Calculated properties

Within ωB97M-V/SMD//B3LYP-D4, the Ge–O bond-breaking reaction GeF₃-OSiH₃ + F⁻ in water (SiGe oxide cluster model) (associative pathway, 3 additional explicit waters, etchant concentration 1 mol/L) (remark: this method missed its lab check) is found to have a gas-phase electronic part of the Gibbs energy barrier at 25 °C of -21.1 kJ/mol, a continuum solvation part of the Gibbs energy barrier at 25 °C of 65.6 kJ/mol, a zero-point part of the Gibbs energy barrier at 25 °C of -2.2 kJ/mol, a thermal enthalpy part of the Gibbs energy barrier at 25 °C of -0.3 kJ/mol and an entropic (-TΔS) part of the Gibbs energy barrier at 25 °C of -0.7 kJ/mol. the aqueous cleavage of the Ga-N bond of Ga(OH)2(H2O)-NH2 (a cluster model of GaN) by HF (3 further explicit waters, etchant at 1 mol/L, a path on which the metal first binds the new group) was studied in ωB97M-V/SMD//B3LYP-D4 (remark: this method missed its lab check; the metal has fewer neighbors than in many solids, so may react far more easily than its film; the metal may hold too few waters; ωB97M-V's barriers on metals are below measured ones), where its gas-phase electronic part of the Gibbs energy barrier at 25 °C equals 21.9 kJ/mol, its continuum solvation part of the Gibbs energy barrier at 25 °C equals 23.9 kJ/mol, its zero-point part of the Gibbs energy barrier at 25 °C equals -5.9 kJ/mol, its thermal enthalpy part of the Gibbs energy barrier at 25 °C equals -1.0 kJ/mol and its entropic (-TΔS) part of the Gibbs energy barrier at 25 °C equals 2.4 kJ/mol. the aqueous cleavage of the Si-H bond of SiH-H on an edge of a ten-atom cage cut from silicon and capped with H, as on a (100) face (a cluster model of silicon) by HF2⁻ (associative pathway, 3 additional explicit waters, etchant concentration 1 mol/L) was studied in ωB97M-V/SMD//B3LYP-D4 (remark: this method missed its lab check; a structure keeps a stray imaginary mode; the vibrations don't confirm a saddle; B3LYP-D4 and ωB97M-V disagree, so the saddle may be misplaced), where its gas-phase electronic part of the Gibbs energy barrier at 25 °C equals -16.7 kJ/mol, its continuum solvation part of the Gibbs energy barrier at 25 °C equals 62.6 kJ/mol, its zero-point part of the Gibbs energy barrier at 25 °C equals 2.6 kJ/mol, its thermal enthalpy part of the Gibbs energy barrier at 25 °C equals 6.8 kJ/mol and its entropic (-TΔS) part of the Gibbs energy barrier at 25 °C equals 40.9 kJ/mol. Within ωB97M-V/SMD//B3LYP-D4, the aqueous cleavage of the Si-H bond of Si(OSiH3)(SiH3)(OH)-H (a cluster model of silicon with oxygen) by HF (associative pathway, 3 additional explicit waters, etchant concentration 1 mol/L) (remark: this method missed its lab check) is found to have a gas-phase electronic part of the Gibbs energy barrier at 25 °C of 20.4 kJ/mol, a continuum solvation part of the Gibbs energy barrier at 25 °C of 0.7 kJ/mol, a zero-point part of the Gibbs energy barrier at 25 °C of -1.3 kJ/mol, a thermal enthalpy part of the Gibbs energy barrier at 25 °C of 0.1 kJ/mol and an entropic (-TΔS) part of the Gibbs energy barrier at 25 °C of 49.6 kJ/mol. acid hydrolysis of the Si–N bond in the silicon nitride cluster model Si(NH₂)F₂-NH₂ by H₃O⁺ in aqueous solution (associative pathway, 3 additional explicit waters, etchant concentration 1 mol/L) was studied in ωB97M-V/SMD//B3LYP-D4 (remark: this method missed its lab check; another path, with a much lower barrier, may be taken instead; ωB97M-V's Si-N barriers are far below those from measured etch rates), where its gas-phase electronic part of the Gibbs energy barrier at 25 °C equals 82.1 kJ/mol, its continuum solvation part of the Gibbs energy barrier at 25 °C equals -12.5 kJ/mol, its zero-point part of the Gibbs energy barrier at 25 °C equals -10.0 kJ/mol, its thermal enthalpy part of the Gibbs energy barrier at 25 °C equals 0.7 kJ/mol and its entropic (-TΔS) part of the Gibbs energy barrier at 25 °C equals -1.8 kJ/mol. the oxidative reaction of CH3C(O)OOH with the Si–Si linkage of the silicon model cluster Si(SiH₃)(OH)₂–SiH₃ in aqueous medium (3 additional explicit water molecules, 1 M etchant, stepwise oxidation) was studied in ωB97M-V/SMD//B3LYP-D4 (remark: this method missed its lab check), where its gas-phase electronic part of the Gibbs energy barrier at 25 °C equals 19.4 kJ/mol, its continuum solvation part of the Gibbs energy barrier at 25 °C equals 0.3 kJ/mol, its zero-point part of the Gibbs energy barrier at 25 °C equals 4.5 kJ/mol, its thermal enthalpy part of the Gibbs energy barrier at 25 °C equals 0.4 kJ/mol and its entropic (-TΔS) part of the Gibbs energy barrier at 25 °C equals 51.6 kJ/mol. the wet chemical oxidation of the Si-Sn bond in SiGeSn (cluster model SiH₂(OH)-SnH₃) by aqueous H₂O₂ (3 additional explicit water molecules, 1 M etchant, stepwise oxidation) was studied in ωB97M-V/SMD//B3LYP-D4 (remark: this method missed its lab check; a lower path may exist), where its gas-phase electronic part of the Gibbs energy barrier at 25 °C equals 11.0 kJ/mol, its continuum solvation part of the Gibbs energy barrier at 25 °C equals 17.4 kJ/mol, its zero-point part of the Gibbs energy barrier at 25 °C equals 0.9 kJ/mol, its thermal enthalpy part of the Gibbs energy barrier at 25 °C equals -2.7 kJ/mol and its entropic (-TΔS) part of the Gibbs energy barrier at 25 °C equals 55.8 kJ/mol. OH⁻-induced Si–C bond scission in Si(OH)F₂–CH₃ (low-k OSG cluster model) in aqueous solution (associative pathway, 3 additional explicit waters, etchant concentration 1 mol/L) was studied in ωB97M-V/SMD//B3LYP-D4 (remark: this method missed its lab check), where its gas-phase electronic part of the Gibbs energy barrier at 25 °C equals 169.9 kJ/mol, its continuum solvation part of the Gibbs energy barrier at 25 °C equals -7.9 kJ/mol, its zero-point part of the Gibbs energy barrier at 25 °C equals -14.5 kJ/mol, its thermal enthalpy part of the Gibbs energy barrier at 25 °C equals -2.9 kJ/mol and its entropic (-TΔS) part of the Gibbs energy barrier at 25 °C equals 6.7 kJ/mol.